Simulation summary

Formula  Symmetry  Method  Volume [Å³/atom]
La2ZnP2Te  P-6m2  PET-OMat-S (machine-learned potential)  33.6